## In1 N7 Sc4 Y2 (R3̄m), Hf at the Sc position (Hf_Sc) (site 2 of 2), 1 in every 12 substituted
HSE06 results
calculated widest gap in the density of states around EF: 1.137 eV
calculated E_gap (HOMO-LUMO): 0.000 eV

## Ge2 Si1 (C2), Al at the Si position (Al_Si) (next to 2 Ge and 2 Si), 1 in every 16 substituted
PBEsol results
calculated widest gap in the density of states around EF: 0.654 eV
calculated E_gap (HOMO-LUMO): 0.000 eV